HSE06 (relaxed in HSE06) run on an O vacancy in amorphous In-Ga-Zn oxide (In:Ga:Zn = 5:1:6), 162-atom sample no. 5 (remark: a learned potential made the glass; not checked against measurements; the RPA puts such levels lower in energy) finished: thermodynamic (+2/0) level measured downwards from the conduction band minimum, with the site optimized separately for each charge state = -0.31 eV
r²SCAN run on single N-for-O substitution in amorphous-phase InGaZnO4, at an O site originally bonded to Zn at 1.91 Å, In at 2.16 Å, In at 2.16 Å, In at 2.29 Å (remark: a learned potential made the glass; not checked against measurements, and a related check on crystals missed; the RPA puts such levels lower in energy; one site in one model) finished: (+1/-1) thermodynamic transition level below the conduction band edge = 0.99 eV